PBEsol gives a Zr-for-Nb substitution (site 2 of 2) in Nb2YLaO8 (space group #5) (10% Zr-doped) (remark: doubtful: the moment doesn't fit the electron count, so bands are partly filled on this k-mesh) a net μ_spin per cell of 0.893 μB and a largest local magnetic moment (spin contribution) of 0.121 μB.